First-principles data

compound; space group; system; functional; result; observed
K2NaRhH6; P-3m1; -; BLYP; volume per atom 18 Å³ per atom; -
tetragonal Ir₃PtSi₄; No. 123; -; WC; density of states within about 0.2 eV of the Fermi energy 0.538 states/eV per atom; -
TiFe2Al; Fm-3m; -; rSCAN; magnetic moment per atom 0.2 μ_B/atom; TiFe2Al (phase not stated): saturation moment per atom = 0.0275 μB (4.2 K)
Hf3TiRh2; P4mm; -2.25% biaxial strain in the (001) plane; DFT-LDA; calculated energy gap 0.0 eV; -
ScAg5; P4/mmm; -; DFT (PBEsol); ΔH_f -0.1 eV per atom; -
hexagonal Hf₄C₂AsSe; No. 187; -; r2SCAN meta-GGA; volume per atom 16 Å³ per atom; -
cubic HfSi₇; No. 225; -; PET-OMat-S (machine-learned potential); bulk modulus B 97 GPa; -
Ga3AlAs2Bi2; Pmm2; on the lattice of Ga3AlAs2Sb2; SCAN+rVV10; calculated energy gap 0.0 eV; -